DFT results

Within DFT-PBEsol, HgInAs [C2/m] (+2.4% uniaxial strain along [001]) is found to have a calculated band gap of 0.00 eV. orthorhombic CoV₁₁ [Immm] (uniaxially strained by -2.4% along [001]) was studied in HISS, where its calculated band gap equals 0.00 eV. hexagonal HfSiV [P-62m] was studied in DFT (LDA), where its calculated band gap equals 0.00 eV. orthorhombic Cl₂Ti [Fmm2] was studied in HSE06+D3, where its calculated band gap equals 1.30 eV. Within WC, tetragonal Ba₂S₂Te₂Zr [I4/mmm] (uniaxially strained by +3% along [001]) is found to have a calculated band gap of 0.00 eV. Within DFT-HSE06, monoclinic K₄NiPdSe₄ [C2/m] is found to have a calculated band gap of 1.71 eV. monoclinic O₈Sr₂Ti₃ [C2/m] was studied in DFT-HSE06, where its calculated band gap equals 4.52 eV. rhombohedral Co₃MoNb₂ [R-3m] was studied in HISS, where its calculated band gap equals 0.00 eV. triclinic AuBa₄Cu₂ [P-1] (P-1 atomic arrangement) was studied in DFT-r2SCAN, where its calculated band gap equals 0.00 eV. UAu4Al [F-43m] was studied in LDA (VWN), where its calculated band gap equals 0.00 eV. MgCdS2 [P3m1] (+2% biaxial strain in the (10-10) plane) was studied in DFT (LDA), where its calculated band gap equals 1.70 eV. Within HISS, monoclinic C₁₀H₈N₂S₂ [P2₁/c] (at 4 GPa) is found to have a calculated band gap of 3.52 eV. HfSn2S4Se2 [Cm] was studied in MGGAC, where its calculated band gap equals 1.31 eV. orthorhombic CeCuHf₂N₄ [Cmcm] was studied in HISS, where its calculated band gap equals 0.00 eV. Within DFT-HSE06, BaCaNb2O6 [P4/mmm] is found to have a calculated band gap of 0.00 eV. cubic IrMgRuSn [F-43m] was studied in PBEsol+DMFT, where its calculated band gap equals 0.00 eV. Heusler InNi₂U ((001) in-plane biaxial strain of +2.4%) was studied in DFT (LDA), where its calculated band gap equals 0.00 eV. Experiment gives unstrained InNi2U (MnCu2Al type, Fm-3m) a band gap of 0 eV (a metal, no gap). La5Si2O12 [C2/m] was studied in DFT-HSE06, where its calculated band gap equals 0.00 eV. tetragonal Co₄Si₃Ti [I4/mmm] (at 9 GPa) was studied in PBEsol+DMFT, where its calculated band gap equals 0.00 eV. Within r2SCAN0, orthorhombic As₂BIn₃P₂ [Cmm2] is found to have a calculated band gap of 1.57 eV. Within WC, B2 InPd ((111) in-plane biaxial strain of -3%) is found to have a calculated band gap of 0.00 eV. In experiments on unstrained InPd (B2, Pm-3m), the band gap is 0 eV (a metal, no gap). BaYO6I [P312] was studied in DFT-HSE06, where its calculated band gap equals 4.02 eV. trigonal Fe₂S₉SnSr₃ [P-3m1] was studied in DFT-HSE06, where its calculated band gap equals 0.00 eV. rhombohedral AlInMgO₆Pb [R3] was studied in DFT-PBEsol, where its calculated band gap equals 1.31 eV.